DFT results

Crystal & Symmetry & Method & Modulus of rigidity [GPa] & E-modulus [GPa] & Poisson's ratio ν & Mass density [g cm⁻³] & Bulk modulus (K) [GPa] & Universal anisotropy index A^U & experimental value \\
\hline
TbAl$_3$ (terbium trialuminide) & R$\bar{3}$m, #166 & r²SCAN & 66.3 & 156 & 0.18 & 5.17 & 80.1 & 0.12 & TbAl3 (hexagonal): density 5.124 g/cm³ (X-ray density) \\
CuIrTe4 & C2/m & r2SCAN+rVV10 & 30.8 & 77.9 & 0.26 & 8.74 & 54.4 & 0.54 & - \\